SnSTe [F-43m] (on the lattice of ReSTe) was studied in HSE, where its density of states within about 0.4 eV of the Fermi level equals 0.224 states/eV per atom.

Within MS1, La2Ni4CuSi3 [P-4m2, tetragonal] is found to have a volume of 15.9 Å³/atom.

Within HISS, Mg3Hg2STe4 [R3m, rhombohedral] is found to have a mean electron mass of 0.13 m_e.

Within rev-vdW-DF2, AgAuGa2O4 [C2] is found to have a volume of 15.7 Å³/atom.

Within GGA-PBEsol, Y6Cu6InGe2 [C2/m, monoclinic] (at a pressure of 15 GPa) is found to have a density of states within about 0.4 eV of the Fermi level of 0.613 states/eV per atom.

Within WC, Mn2CuNiSe4 [P-42m, tetragonal] is found to have a net moment of 0.87 μB/atom.

Cs2AgInCl6 double perovskite [Fm-3m] was studied in HSE, where its calculated smallest direct gap equals 2.259 eV.

Li2MnZrSe4 [P2/m, monoclinic] ((010)-layered antiferromagnetic order) was studied in GGA-PBEsol, where its net moment equals 0.00 μB/atom.

Within GGA-PBEsol, Be2Zn3S5 [R3m, rhombohedral] (at a pressure of 2.5 GPa) is found to have a mean electron mass of 0.41 m_e.

NbNO2F6 [C2/m, monoclinic] (at a pressure of 1 GPa) was studied in optPBE-vdW, where its calculated smallest direct gap equals 3.457 eV.

CaMg [Pm-3m] was studied in HSE12s+SOC, where its bulk modulus equals 25 GPa.

Within GGA-PBEsol, MgLa2FeO6 [C2/m, monoclinic] (at a pressure of 2 GPa) is found to have a volume of 11.2 Å³/atom.

Hf4NbSe5Te5 [P3m1, trigonal] was studied in r2SCAN+rVV10, where its energy of formation equals -1.13 eV/atom.

Within SevenNet-l3i5 (machine-learned potential), LaFe2CoC [P4/mmm] (remark: without LO-TO splitting) is found to have a top optical phonon of 579 cm-1.

Within r²SCAN, CuAu-ordered InGaSb2 is found to have a volume of 32.0 Å³/atom.

ZnPbO3 [R32, rhombohedral] was studied in HSE, where its volume equals 12.3 Å³/atom.

Within GGA-PBEsol, Ag2ZnSnS4 (silver zinc tin sulfide) [C2, monoclinic] is found to have an energy relative to the I-42m order of -18.28 meV/atom.

Within EAM (force field), CoPtPdNi5 [P4/mmm, tetragonal] (uniaxial strain ε = +0.5% along [110]) is found to have a volume of 11.8 Å³/atom.

TaTiCo2 [Pmmm, orthorhombic] (Pmmm site ordering) was studied in SOGGA (remark: doubtful), where its energy of formation equals -0.24 eV/atom.

U2Fe2Ga [P4/mbm, tetragonal] was studied in GGA-PBEsol, where its volume equals 15.9 Å³/atom.

Within HSE12s, cinnabar cadmium telluride [P3_121, trigonal] (sheared by +3.6% between the [11-20] and [0001] axes) is found to have an onset of strong absorption (10 per μm) of 2.887 eV, a reflectance at 589 nm of 31.72 %, a refractive index at 589 nm of 3.559, an extinction coefficient at 589 nm of 0.254, a refractive index at 193 nm of 1.493 and an extinction coefficient at 193 nm of 2.422. Experiment gives unstrained CdTe (phase not stated) a refractive index of 2.84 (visible light, region of no absorption).

HfTi3O8 [Cm, monoclinic] (under biaxial strain of +2% in the (001) plane) was studied in r²SCAN, where its longest distance from O to its first shell of neighbours equals 2.131 Å and its strain normal to the (001) plane equals -1.778 %.

CuAgCdGeSe2Te2 [P1, triclinic] was studied in PET-MAD-S 1.6 (machine-learned potential), where its energy of formation equals -0.30 eV/atom.

Sc2YAlN4 [Cm, monoclinic] was studied in PET-OMAD-S+D3(BJ) (machine-learned potential) (remark: without LO-TO splitting), where its top optical phonon equals 668 cm-1.